Relaxed structures from a DFT study of Hf on Ge's site in GeSi3 (P-4m2)

They can include metastable forms and reference structures, such as a clean host or a free molecule. Learned potentials proposed many of the starting structures, and made any amorphous part.

A periodic cell (Ge11HfSi36, charge -1, net moment 1 μB), relaxed in DD-RSH-CAM with forces of up to 0.11 eV/Å left:
48
Lattice="-3.8855 -7.7711 -5.4926 3.8855 -7.7711 5.4926 -7.7711 3.8855 5.4926" pbc="T T T"
Si -1.911 -9.74 -2.686
Si -5.854 -5.798 -2.694
Si -1.901 -5.77 -2.682
Si -1.931 -11.692 -1.399
Si -5.818 -7.77 -1.411
Si -1.927 -7.755 -1.426
Si -5.831 -3.863 -1.37
Si -1.918 -3.84 -1.374
Ge 0 -11.704 0
Ge -7.76 -7.772 0.001
Ge -3.862 -7.751 -0.022
Ge -0.014 -7.769 0.004
Ge -7.761 -3.872 0.035
Ge -3.868 -3.882 0.02
Si -0.026 -9.737 1.346
Si -0.022 -5.81 1.35
Si -3.861 -9.692 1.361
Si -7.781 -5.836 1.41
Si -3.888 -5.833 1.409
Si -7.78 -1.921 1.413
Si -3.88 -1.942 1.412
Si 0.013 -13.51 1.567
Si 0.008 -2.012 1.551
Si 1.898 -9.769 2.684
Si -5.794 -9.685 2.692
Si -1.94 -9.721 2.74
Si -1.939 -5.832 2.744
Si 1.9 -5.794 2.689
Si -5.837 -5.834 2.752
Si -1.966 -1.975 2.801
Si -5.83 -1.935 2.751
Si -5.677 -11.659 3.935
Si 1.796 -7.787 3.898
Si -5.836 -7.784 4.07
Si -1.952 -7.781 4.068
Si -5.843 -3.886 4.083
Si -1.976 -3.917 4.115
Si -5.814 0.009 4.076
Ge -3.892 -7.776 5.475
Ge -0.008 -7.793 5.469
Ge -3.912 -3.907 5.518
Ge 0.002 -3.891 5.489
Ge -7.749 0.05 5.5
Si -3.896 -5.853 6.896
Si 0.027 -5.853 6.861
Si -3.892 -1.945 6.891
Si -1.907 -5.864 8.186
Hf -3.899 -3.868 10.942
